Computed values

model SiOCH: methylated a-SiO$_2$, 2.8 Si-CH$_3$ nm⁻², 1.4 OH nm⁻², reaction O-H* + Ru(C6H6)(chd) → O-Ru(C6H6)(chd·H)* (Ru(C6H6)(chd) = (benzene)(1,3-cyclohexadiene)ruthenium) at a full inhibitor layer of (dimethylamino)trimethylsilane (bound by SiMe3(NMe2) + H* → SiC3H9* + C2H7N; 0.7 per nm²), cell footprint 1.45 nm², gas pressure set to 10 Pa by transition-state theory on ωB97M-V//r2SCAN+rVV10 (remark: not checked against measurements; one patch of a glass that a learned potential made; the product can fall back, so it assumes a further step that takes 1 s; the slab may have a lower form; with estimated vibrations) => common logarithm of the net per-site reaction rate in s⁻¹ at 150 °C, competition from other reactions ignored -17.3, common logarithm of the net per-site reaction rate in s⁻¹ at 250 °C, competition from other reactions ignored -14.9, common logarithm of the net per-site reaction rate in s⁻¹ at 350 °C, competition from other reactions ignored -14.8
InGaZnO$_4$ (space group P2/m), Ga$_{\mathrm{Zn}}$-Zn$_{\mathrm{Ga}}$ complex, Ga and Zn ordered in rows, charge +1, spin 1/2, about C1 symmetry, nucleus: Zn with 4 O at 1.93 to 2.05 Å, part of the defect, 2.49 Å from the atom with the most spin by DD-PBE0 on HSE06 geometries (remark: the isotropic part lacks core polarization) => ⁶⁷Zn isotropic hyperfine interaction A$_{iso}$ -24.4 MHz, ⁶⁷Zn anisotropic hyperfine constant b (A∥ = a + 2b) 2.31 MHz